{"formula": "TiTaRu2", "sg": "P4/mmm", "case": "neutral Ti-on-Ta antisite, 32-atom cell", "xc": "PBEsol", "mean outward displacement of first-shell atoms from the defect site [Å]": -0.015, "maximum atomic displacement in the host lattice [Å]": 0.044}
{"formula": "CuScSi", "sg": "No. 189", "case": "(101̄0) surface, film 21.9 angstroms in thickness", "xc": "PET-OMAD-S (machine-learned potential)", "surface energy γ [J/m2]": 1.95}